DFT results

[HSE06 at r²SCAN's lattice] 4H-SiC (P63mc), C on Si's site next to Ga on Si's site, 4H polytype, charge 0, Cs symmetry: bond length C-C (the shortest at the defect) = 1.601 Å